Computed values

compound & system & functional & remark & result \\
\hline
a free-standing (111) film of 3 cation layers cut from non-polar orthorhombic (Pbcn) ZrO2 & indexed on a 5.0 × 5.6 × 5.2 Å cell, bare & r2SCAN+rVV10 & not checked against measurements; the Pbcn crystal isn't quite a minimum; the film left that phase as it relaxed, and what it became depends on the search & mean bond length in cation plane 1 from each surface, averaged over both sides 2.106 Å; mean bond length in cation plane 2 from each surface, averaged over both sides 2.127 Å \\
a free-standing (-111) film of 3 cation layers cut from monoclinic (P21/c) HfO2 & with 4 H2O taken up on each face per 44 Å² cell & r2SCAN+rVV10 & not checked against measurements; some molecules are loosely bound and turn easily; sensitive to the arrangement of H & average bond length d$_{avg}$ in cation layer 1 counted from the side where the vacuum level is higher 2.134 Å; average bond length d$_{avg}$ in cation layer 2 counted from the side where the vacuum level is higher 2.125 Å; average bond length d$_{avg}$ in cation layer 3 counted from the side where the vacuum level is higher 2.132 Å \\
vacuum-separated Hf$_{0.5}$Zr$_{0.5}$O$_{2}$ (111) slab containing 6 cation layers and constructed from the monoclinic structure (space group P21/c) & Hf and Zr alternating from plane to plane, clean and uncapped & r2SCAN+rVV10 & not checked against measurements & mean bond length in cation plane 1 from each surface, averaged over both sides 2.107 Å; mean bond length in cation plane 2 from each surface, averaged over both sides 2.130 Å; mean bond length in cation plane 3 from each surface, averaged over both sides 2.133 Å \\